Computed values

Calculations on Ni4SnSiO8 [F-43m] with rSCAN (remark: doubtful: it includes the strain energy of another functional's geometry) yield an energy of mixing from Ni2SiO4 and Ni2SnO4 in the Fd-3m structure of 22.87 meV/atom.